Computed values

Calculations on ordered Ge1.5Si1.5N4 [R3] with DFT (PBE) (remark: without LO-TO splitting) yield a top optical phonon of 882 cm⁻¹.